Calculated properties

the third intermediate in the aqueous cleavage of the Si-O bond of SiF3-OSiH3 (a cluster model of SiO2) by water (helped by F⁻), 3 further explicit waters, etchant at 1 mol/L, associative path; at this point: adduct by ωB97M-V/SMD//B3LYP-D4 => Si–O(leaving group) Wiberg bond index 0.47, IAO atomic charge at the Si centre 1.95 e, net atomic charge of the leaving O from IAO population analysis -0.97 e
monoclinic (P21/c) ZrO2 with Ti on 6.25% of the cation sites, clamped to the polar phase's (111) plane at +3% biaxial strain, in its own lowest orientation, one quasi-random Zr30Ti2O64 cell by r2SCAN+rVV10 (remark: not checked against measurements; the polar phase is strongly distorted) => total energy relative to the ferroelectric orthorhombic (Pca2_1) film -35.9 meV per formula unit
beta-Si3N4 in P63/m, interstitial O next to interstitial O, in its lowest form at each charge by DFT (r2SCAN) (remark: the supercell may bias an open shell's anisotropy; not checked against measurements) => change in formation energy per unit tensile biaxial strain in the (001) plane for charge state -1 with the Fermi level at the valence band maximum -319 meV/%, dE_f/dε for uniaxial stress ∥ [100] (ε > 0 in tension, q = -1, E$_{F}$ = E$_{VBM}$, min. over orientations) -153 meV/%, upper limit over orientations of the formation energy vs. tensile strain slope, uniaxial stress along [100], charge -1, Fermi energy at the valence band edge -39 meV/%
gas-phase dissociation ZnHMe → ZnMe + H by CCSD(T)//ωB97X-D3(BJ) (remark: not checked against measurements) => D_0 3.41 eV
cubic MgO in Fm$\bar{3}$m, lithium substituting for magnesium (Li$_{Mg}$), -1 charge state, 1 × 10²⁰ defects per cm³, excluding phonon scattering by free carriers by HSE06 (partly with r2SCAN force constants) + T-matrix and Boltzmann transport (remark: the same calculation in r2SCAN missed its lab check on dopants that give free carriers; the defect's scattering is probably a little low) => lattice thermal conductivity suppression (1 − κ$_{L}$/κ$_{L}$,0) at 300 K 8.6 %, 1/κ$_{defective}$ − 1/κ$_{pristine}$ at 300 K 1.7 m K/kW
gas-phase reaction Cu(nacnac)(CNMe) → Cu(nacnac) + CNMe, CNMe: methyl isocyanide, nacnac: N,N'-dimethyl-2,4-pentanediiminato by ωB97M(2)//PBE0-D3(BJ) (remark: this method missed its lab check) => ΔH$_{diss}$(298 K) of the bond 160.1 kJ mol⁻¹
SiCl$_{4}$(ads) → SiCl$_{3}$(ads) + Cl(ads) on TiSi(210) (Si termination, b < c < a setting) by rev-vdW-DF2 (remark: this method missed its lab check) => activation barrier relative to the adsorbed reactant 0.35 eV, TS energy vs. gas-phase reactant -0.22 eV
amorphous TiO2 with 4.1 OH per nm², carrying the product of O-H* + MoF6 → O-MoF5* + HF (with that O pulled off the surface in the product's settled form), H2 adsorbed, 1.46 nm² cell by r2SCAN+rVV10 (remark: one patch of a glass that a learned potential made; the precursor's own reaction is doubtful; the reference surface relaxed to a lower form) => shortest distance from the molecule's H to the surface's Mo 3.66 Å, Bader charge of the adsorbate 0.01 e
product complex of the vapor-phase ligand redistribution WO2Cl2 + Si2H6 → WH(O)2Cl + SiH3SiH2Cl, total electron spin 0 by ωB97X-D3(BJ) => separation of the silicon and chlorine atoms between which the reaction forms a bond 2.11 Å, MBO of the Si–Cl bond that forms in the reaction 0.94
Si(100)-(2×1) passivated with one H per dimer atom (two per dimer), etch step (*Si)2(*SiH)SiCl + HCl(g) → (*Si)2SiCl2 + *SiH2 (HCl breaking the Si-Si dimer bond), 1.18 nm² surface cell by rev-vdW-DF2//r2SCAN+rVV10 (remark: not checked against measurements) => energy of reaction, separated reactants to product -0.69 eV
thermal ALD of RhAl on Al/Rh-terminated RhAl(110) from [RhCl(PF3)2]2, then AlH(CH3)2, doses: 10 Pa for 2 s then 100 Pa for 10 s, with 5 s purges by a mean-field microkinetic model on rev-vdW-DF2 (worse than guessing on published processes) (remark: this model missed its lab check; growth from the precursor alone may be false; unlimited, CVD-like growth from an endless supply of gas, off the film's composition, with solid C favoured; the amount may depend on the film's assumed reach; the co-reactant alone keeps depositing its own metal) => net Al growth per cycle at 400 °C 1200 atoms/nm², net Rh growth per cycle at 400 °C 99 atoms/nm²
C$_{2}$H$_{5}$* → CH$_{3}$CH* + H* on Co/Si-terminated CoSi(100) by rev-vdW-DF2 (remark: not checked against measurements) => reaction energy relative to isolated adsorbed species, without coadsorbate interactions 0.31 eV
an isolated pair of neutral H and Ti atoms, lowest electronic state found, spin-unrestricted by scalar-relativistic CCSD(T) (remark: less sure, as one determinant describes the pair poorly; unlike r2SCAN's) => N↑ − N↓ at 1.3 Å separation 1
free pair of neutral krypton and molybdenum atoms, lowest electronic state found, unrestricted calculation by scalar-relativistic r2SCAN => total spin squared ⟨S²⟩ at an interatomic distance of 0.3 Å 2.01, total spin squared ⟨S²⟩ at an interatomic distance of 0.35 Å 0.00, total spin squared ⟨S²⟩ at an interatomic distance of 0.4 Å 0.00, total spin squared ⟨S²⟩ at an interatomic distance of 0.45 Å 0.00, total spin squared ⟨S²⟩ at an interatomic distance of 0.5 Å 2.01, total spin squared ⟨S²⟩ at an interatomic distance of 0.6 Å 2.01
cubic ZnSe in F$\bar{4}$3m, coherent twin interface on the (111) plane, rotation twin, p = 10×10²⁰ cm⁻³ by LDA on r2SCAN geometries (remark: not checked against measurements) => fault energy per unit area 11.9 mJ/m²
gas-phase CF$_{3}$⁺ formation via e⁻ + Si(CF$_{3}$)Cl → SiCl + CF$_{3}$⁺ + 2e⁻ by r2SCAN-D4//ωB97X-D3(BJ) (remark: not checked against measurements) => thermodynamic energy threshold E$_{thr}$ at 0 K 11.80 eV
Ti3 cluster on Cu(111), energetically preferred flat adsorption geometry by r2SCAN+rVV10 => r$_{min}$(Ti-Ti) within the cluster 2.52 Å, d$_{min}$ to surface Cu 2.46 Å, Bader net charge on the supported cluster (positive = electron-deficient) 1.91 e, net Hirshfeld spin moment of the cluster 4.5 μB, cluster–support adhesion energy, E$_{adh}$ (gas-phase cluster fixed in the adsorbed geometry as reference, positive for binding) 8.02 eV
Si-terminated PtSi(011) slab (axes b < a < c) carrying adsorbed Si$_{3}$H$_{8}$ by rev-vdW-DF2 => ΔZPE_ads 0.01 eV, net adsorbate charge (Bader partitioning of the electron density) -0.05 e, ΔΦ$_{ads}$ at an area of 1.58 nm² per adsorbate -0.03 eV, top harmonic vibrational frequency of the adsorbed species 2145 cm-1
chd (1,3-cyclohexadiene) adsorbed on Ru(0001), 1.59 nm² cell, chd: 1,3-cyclohexadiene by r2SCAN+rVV10//rev-vdW-DF2 (remark: not checked against measurements) => average chemisorption or physisorption energy per adsorbate at 0.6 per nm², negative if bound -2.92 eV, average chemisorption or physisorption energy per adsorbate at 1.3 per nm², negative if bound -2.76 eV, average chemisorption or physisorption energy per adsorbate at 1.9 per nm², negative if bound -2.65 eV, average chemisorption or physisorption energy per adsorbate at 2.5 per nm², negative if bound -2.56 eV, average chemisorption or physisorption energy per adsorbate at 4.4 per nm², negative if bound -1.29 eV
gaseous SnMe3Ph, name: trimethyl(phenyl)tin by binary-encounter-Bethe (BEB) theory on Hartree-Fock orbitals with an ωB97M-V threshold (remark: not checked against measurements) => σ$_{ion}$ (total, electron impact, 70 eV) 25.2 Å², σ$_{ion}$ (total, electron impact, 100 eV) 24.3 Å², σ$_{ion}$ (total, electron impact, 200 eV) 18.9 Å², σ$_{ion}$ (total, electron impact, 500 eV) 10.9 Å², σ$_{ion}$ (total, electron impact, 1000 eV) 6.59 Å²
free pair of neutral boron and lead atoms, lowest electronic state found, head-on collision, vs. center-of-mass energy by scalar-relativistic r2SCAN (remark: not checked against measurements; lacks spin-orbit coupling, which matters here) => distance of closest approach r$_{0}$ at E = 1 eV 1.661 Å, distance of closest approach r$_{0}$ at E = 3 eV 1.563 Å, distance of closest approach r$_{0}$ at E = 10 eV 1.375 Å, distance of closest approach r$_{0}$ at E = 30 eV 1.144 Å, distance of closest approach r$_{0}$ at E = 100 eV 0.874 Å
disordered RuO$_{2}$/Ru(0001) with 3.8 OH nm⁻², a stand-in for ruthenium's native oxide, reaction Ru(tmm)(CO)3 → C7H5O3Ru* + H* (by C-H scission; Ru(tmm)(CO)3 = tricarbonyl(trimethylenemethane)ruthenium), 1.57 nm² supercell by r2SCAN+rVV10 (remark: one patch of a glass that a learned potential made) => length of the H-O bond created by the reaction, measured in the product 1.00 Å
gaseous tetrakis(dimethylamido)hafnium (Hf(NMe2)4), Hf atom (bonded to 4 N), free molecule by r2SCAN ΔSCF on r2SCAN+rVV10 geometries (remark: its lab check passed, but lacked some of these elements; its calibration, in a metal, may not carry over; less sure for a transition metal in a compound) => vacuum-referenced Hf 4f7/2 core-level binding energy calibrated against one experimental peak 20.19 eV
aqueous-phase Si–O bond cleavage by H2O, aided by H$_{3}$PO$_{4}$, in the SiO_xN_y model cluster Si(NHSiH$_{3}$)$_{2}$(OH)-OSiH$_{3}$, 3 extra explicit H2O, [etchant] = 1 M, associative pathway by LC-ωPBE-D3(BJ)/SMD//B3LYP-D4 (remark: this method missed its lab check) => G$_{rel}$ of the reactant complex (RC) at 25 °C, with the infinitely separated reactants set to zero 35.8 kJ mol⁻¹, free energy of the Si–O bond-forming transition state TS1 relative to the isolated reactants at 25 °C 65.8 kJ mol⁻¹, Gibbs free energy at 25 °C of adduct intermediate Int1 referenced to the infinitely separated reactants 29.4 kJ mol⁻¹, G(INT2, adduct) − G(separated reactants) at 25 °C 31.4 kJ mol⁻¹, relative Gibbs energy of intermediate 3 (adduct, 25 °C, separated reactants = 0) 49.6 kJ mol⁻¹, fourth transition-state free energy with respect to infinitely separated reactants (silicon–oxygen bond cleavage, 25 °C) 62.6 kJ mol⁻¹
(20$\bar{2}$5) TB in WC (WC type) by DFT-PBEsol (remark: not checked against measurements; a lower structure may exist) => E$_{GB}$ 2.918 J m-2
Sr in Im-3m by RPBE => cell parameter a 4.868 Å; vs observed: a = 4.87 Å (β, bcc, above 547 C)
the gas-phase dissociation SiClBr2 → SiClBr + Br by r2SCAN-D4//ωB97X-D3(BJ) (remark: not checked against measurements) => D_0 2.48 eV
3C-SiC in F-43m, Al on C's site, with the pure elements as reservoirs by hybrid DFT (HSE06) (remark: not checked against measurements) => formation energy ΔE$_{f}$ with the Fermi level at the center of the bandgap 7.47 eV, most stable charge state with the Fermi level at midgap 1 e, formation energy (charge +4, Fermi level at VBM) 4.39 eV, formation energy (charge +3, Fermi level at VBM) 4.72 eV, formation energy (charge +2, Fermi level at VBM) 5.45 eV, formation energy (charge +1, Fermi level at VBM) 6.36 eV
GaMe3/Ta(110) (bare surface), molecular adsorption, coverage 0.81 nm⁻² by rev-vdW-DF2 (remark: the same calculation in r2SCAN+rVV10 missed its lab check; at best metastable, as a reacted form is lower in r2SCAN+rVV10) => E$_{slab}$+ads − E$_{slab}$ − E$_{ads}$,free -1.71 eV
amorphous SiO2 with 4.1 OH per nm², reaction O-H* + MoOCl4 → O-MoOCl3* + HCl at a full inhibitor layer of acetic acid (bound by AcOH + OH* → C2H3O2* + H2O; 3.4 per nm²), less one molecule per cell,, 1.45 nm² cell, gas at 10 Pa by transition-state theory on rev-vdW-DF2//r2SCAN+rVV10 (remark: not checked against measurements; one patch of a glass that a learned potential made; the slab has a lower form; with estimated vibrations) => Arrhenius activation energy for reaction from the adsorbed state (400 °C) 1.11 eV, lg(k/s⁻¹) for the reaction starting from the adsorbed state, 400 °C 4.9, lg(k$_{rev}$/s⁻¹), T = 400 °C 7.1, log10 of the reaction probability per surface collision at 400 °C -6.5
the aqueous cleavage of the Ge-Ge bond of GeH2(GeH3)-GeH3 (a cluster model of germanium) by water, 3 further explicit waters, in pure water, direct path with no adduct by PBE0-D3(BJ)/SMD//B3LYP-D4 (remark: this method missed its lab check) => G$_{rel}$ of the reactant complex (RC) at 25 °C, with the infinitely separated reactants set to zero 19.3 kJ mol⁻¹, G(intermediate) − G(separated reactants) at 25 °C (bond broken, new group on the center) 151.9 kJ mol⁻¹, relative free energy of the product complex (PC) at 25 °C, with the sum of the isolated reactants set to zero 46.9 kJ mol⁻¹
electron-attachment-induced fragmentation of vapor-phase CFCl into CCl⁻ and neutral F by r2SCAN-D4//ωB97X-D3(BJ) (remark: not checked against measurements) => thermodynamic energy threshold E$_{thr}$ at 0 K 3.57 eV